Computed values

ordered Hf0.25Ti0.75 (No. 194); r2SCAN meta-GGA; bulk modulus K: 114 GPa